* trigonal S1 Se3 Ta1 W1 (P-3m1, #164), external pressure of 6 GPa: r2SCAN+D3(BJ)-ATM+SOC near-Fermi-level density of states (DOS, window half-width ≈ 0.4 eV) 0.311 states/eV per atom
* tetragonal Ge2 Mn1 (I4/mmm, #139): DFT-LDA net magnetization 0.32 μB/atom
* tetragonal Cu2 Li1 Sc2 (I4/mmm, #139): MACE-MPA-0 (machine-learned potential) Hill shear modulus 30.67 GPa, polycrystalline Young's modulus (Hill) 77.59 GPa, elastic tensor component C11 89.62 GPa, elastic tensor component C12 46.02 GPa, elastic tensor component C13 39.99 GPa, elastic tensor component C33 69.68 GPa
* trigonal C2 Cr1 Mo2 N2 Nb1 (P-3m1, #164), [11-20] axis strained by +3%, remaining dimensions unchanged: DFT (r2SCAN) near-Fermi-level density of states (DOS, window half-width ≈ 0.4 eV) 0.410 states/eV per atom, E_strained − E_unstrained 15.03 meV per atom, uniaxial stress σ (positive in tension) 15.84 GPa
* tetragonal Mn3 Pb1 (P4mm, #99): MACE-MPA-0 (machine-learned potential) (remark: doubtful) elastic tensor component C44 54.99 GPa, Poisson's ratio (Hill) 0.240, v_L (polycrystal) 3.529 km s⁻¹, S-wave velocity of the polycrystalline material 2.064 km s⁻¹, Debye temperature from elastic constants 269.4 K
* Y2Sc2O (P4/mmm), at 6 GPa: r2SCAN-L near-Fermi-level density of states (DOS, window half-width ≈ 0.2 eV) 1.040 states/eV per atom
* tetragonal Cd5 S2 Se3 (I4/mmm, #139): DFT (r2SCAN) average volume per atom 22.0 Å³/atom
* orthorhombic Ca1 O6 Pb1 Sn2 (Pmm2, #25), external pressure of 12 GPa: PET-MAD-S 1.6 (machine-learned potential) average volume per atom 12.5 Å³/atom